Compound	System	Method	Remark	Result
the reaction Mo(Cp)* → Mo* + (Cp)* on Si-terminated hexagonal MoSi2(10-11)	-	r²SCAN+rVV10//rev-vdW-DF2	the same calculation in rev-vdW-DF2 missed its lab check; only an estimate, as no saddle converged	activation energy from the adsorbed reactant 2.60 eV
the reaction CH3C(C)CHCCH3* → CH3C(C)CHCCH2* + H* on Ru(0001)	-	RPBE//rev-vdW-DF2	-	activation energy from the adsorbed reactant 0.41 eV
dissociation of adsorbed Al(N(CH3)2)Br into adsorbed Al(N(CH3)2) and adsorbed Br on the Al-terminated Al3Ti(110) surface	-	optB88-vdW//rev-vdW-DF2	the same calculation in rev-vdW-DF2 missed its lab check; the top lies below the separated reactants or products	activation energy from the adsorbed reactant 0.77 eV
splitting of surface-bound Ta(CH3O)3 into surface-bound Ta(CH3O)2 and CH3O on the nitrogen-terminated (10-11) face of the epsilon phase of TaN	-	optB88-vdW//rev-vdW-DF2	the same calculation in rev-vdW-DF2 missed its lab check	activation energy from the adsorbed reactant 0.61 eV
dissociation of adsorbed CH3CN into adsorbed CH2CN and H on the Co/Si-terminated CoSi(100) surface	-	rev-vdW-DF2	this method missed its lab check	activation energy from the adsorbed reactant 1.07 eV; transition-state energy relative to the gas-phase reactant -0.24 eV
AlH(CH3)Cl(a) → AlHCl(a) + CH3(a), NiAl(110), Al/Ni termination	-	r²SCAN+rVV10//rev-vdW-DF2	the same calculation in rev-vdW-DF2 missed its lab check	activation energy from the adsorbed reactant 0.72 eV; transition-state energy relative to the gas-phase reactant -1.55 eV
CH2C(O)CHCCH* dissociation to CH2CCHCCH* + O* at the (110) surface of molybdenum	-	optB88-vdW//rev-vdW-DF2	the same calculation in rev-vdW-DF2 missed its lab check	activation energy from the adsorbed reactant 0.82 eV
reaction Ru(Me-amd)2(CO)2* → Ru(CH3NC(CH3)NCH2)(Me-amd)(CO)2* + H* on Al-terminated RuAl(100)	Me-amd: N,N'-dimethylacetamidinate	r²SCAN+rVV10//rev-vdW-DF2	the same calculation in rev-vdW-DF2 missed its lab check	activation energy from the adsorbed reactant 1.66 eV; transition-state energy relative to the gas-phase reactant -0.57 eV
the reaction H2* → 2 H* on Si-terminated CoSi2(111) precovered with 13.5 Si per nm²	1.12 nm² cell	RPBE//rev-vdW-DF2	the saddle has no imaginary mode on a rigid slab	activation energy from the adsorbed reactant 0.79 eV; activation energy of the reverse reaction from the separately adsorbed products 1.45 eV; transition-state energy relative to the gas-phase reactant 0.81 eV
dissociation of adsorbed SiHI2 into adsorbed SiI2 and H on Ni/Si-terminated NiSi(010) (b < a < c setting)	-	optB88-vdW//rev-vdW-DF2	the same calculation in rev-vdW-DF2 missed its lab check; a bond is so stretched that an adsorbate may be little more than its pieces; the barrier may be far too high, as the path may not begin at the reactant's lowest pose	activation energy from the adsorbed reactant 0.36 eV
the reaction Nb(CH3)2Cl2* → Nb(CH3)Cl2* + CH3* on Si-terminated NbSi2(10-12)	-	rev-vdW-DF2	this method missed its lab check; the surface itself rearranges; only an estimate, as no saddle converged	activation energy from the adsorbed reactant 0.02 eV
SiHBr2* → SiBr2* + H* on the Si-terminated Mo3Si(110) surface	-	RPBE//rev-vdW-DF2	-	activation energy from the adsorbed reactant 0.21 eV
cyclo[CCCHCHCHCH]* → cyclo[CCCCHCHCH]* + H* on Rh(211)	-	r²SCAN+rVV10//rev-vdW-DF2	the same calculation in rev-vdW-DF2 missed its lab check; the slab's lower magnetic state isn't used	activation energy from the adsorbed reactant 0.91 eV
CH2CH* dissociation to C2H2* + H* at the (211) surface of iridium	-	r²SCAN+rVV10//rev-vdW-DF2	the same calculation in rev-vdW-DF2 missed its lab check	activation energy from the adsorbed reactant 0.51 eV
the reaction Al(N(CH3)2)2F* → Al(N(CH3)2)2* + F* on Al/Ir-terminated IrAl(110)	-	RPBE//rev-vdW-DF2	-	activation energy from the adsorbed reactant 0.87 eV; transition-state energy relative to the gas-phase reactant -0.55 eV
the reaction SiH3SiHSiH3* → SiH3SiH* + SiH3* on Si/Ti-terminated C54-TiSi2(131) (axes a < b < c)	-	RPBE//rev-vdW-DF2	the saddle has no imaginary mode on a rigid slab; the barrier may be too low, as DFT didn't follow the whole path	activation energy from the adsorbed reactant 0.06 eV
reaction Rh(Cp)* → Rh(cyclo[CCHCHCHCH])* + H* on Al/Rh-terminated RhAl(110)	-	RPBE//rev-vdW-DF2	-	activation energy from the adsorbed reactant 1.65 eV
reaction Pt(CH3)2(cod)* → Pt(CH3)2* + cod* on Si-terminated PtSi(011) (axes b < a < c)	cod: 1,5-cyclooctadiene	r²SCAN+rVV10//rev-vdW-DF2	the same calculation in rev-vdW-DF2 missed its lab check; it probably has a faster way to split; DFT didn't follow the whole path; the saddle is mainly another motion than the bond's breaking	activation energy from the adsorbed reactant 1.13 eV; transition-state energy relative to the gas-phase reactant -1.37 eV
the reaction Cu(iPr-amd)* → Cu* + iPr-amd* on Al-terminated θ-CuAl2(001) precovered with 21.9 Cu per nm²	1.83 nm² cell, iPr-amd: N,N'-diisopropylacetamidinate	RPBE//rev-vdW-DF2	the surface itself rearranges; the layer rearranges into a lower form than its reference; the saddle has no imaginary mode on a rigid slab; counts from the reactant's rearranged layer; the layer is metastable	activation energy from the adsorbed reactant 0.27 eV
the reaction Al(N(CH3)2)(C2H5)* → Al(N(CH3)2)* + C2H5* on Al-terminated Al3Ta(110)	-	rev-vdW-DF2	this method missed its lab check; the saddle has no imaginary mode on a rigid slab	activation energy from the adsorbed reactant 1.03 eV
reaction BN(C(CH3)(NCH(CH3)2))(CH(CH3)2)* → iPr-amd* + B* on Co(0001)	iPr-amd: N,N'-diisopropylacetamidinate	RPBE//rev-vdW-DF2	-	activation energy from the adsorbed reactant 2.26 eV
splitting of surface-bound NO into adsorbed nitrogen and oxygen atoms on Si-terminated tetragonal WSi2(112)	-	r²SCAN+rVV10//rev-vdW-DF2	the same calculation in rev-vdW-DF2 missed its lab check; the surface itself rearranges	activation energy from the adsorbed reactant 0.24 eV
reaction Ti(CH3CH(CH3)O)(NH)* → Ti(CH3CH(CH3)O)N* + H* on N/Ti-terminated TiN(100)	-	optB88-vdW//rev-vdW-DF2	the same calculation in rev-vdW-DF2 missed its lab check; the barrier may be too low, as DFT didn't follow the whole path	activation energy from the adsorbed reactant 0.99 eV
reaction Al(CH3CH(CH2)CH3)2(EtCp)* → Al(CH3CH(CH2)CH3)2* + (EtCp)* on Al/Co-terminated CoAl(110)	-	optB88-vdW//rev-vdW-DF2	the same calculation in rev-vdW-DF2 missed its lab check; the program warned about an electronic state	activation energy from the adsorbed reactant 0.45 eV
elementary step CHNH2* + * → NH2* + CH* on Cu(111)	-	optB88-vdW//rev-vdW-DF2	the same calculation in rev-vdW-DF2 missed its lab check	activation energy from the adsorbed reactant 1.35 eV
the reaction SiHF* → SiF* + H* on Si-terminated NiSi2(111)	-	optB88-vdW//rev-vdW-DF2	the same calculation in rev-vdW-DF2 missed its lab check	activation energy from the adsorbed reactant 0.50 eV
cyclo[CH(SiH)CHCHCHCH]* → cyclo[CH(Si)CHCHCHCH]* + H* on Si-terminated RhSi(011) (MnP type, b < a < c)	-	RPBE//rev-vdW-DF2	-	activation energy from the adsorbed reactant 0.38 eV